Simulation summary

Co10In3Ga2Si in Pm | GGA-PBE | volume 12.9 Å³ per atom
ZrNCl, sheet, -2.4% biaxial strain in its plane | CHGNet 0.3.0 (machine-learned potential) | lowest optical phonon at the zone centre (negative if imaginary) 25.60 cm⁻¹